First-principles data

gas-phase oxidative addition TaHCp2 + HCl → TaH2Cp2Cl by ωB97X-D3(BJ) -> Hirshfeld charge of Ta in the first reactant 0.24 e, length of the reacting Cl–H bond in the second reactant 1.28 Å, Cl–H Mayer bond order in the second reactant (reacting bond) 0.99, Hirshfeld charge at the Cl center of the second reactant -0.13 e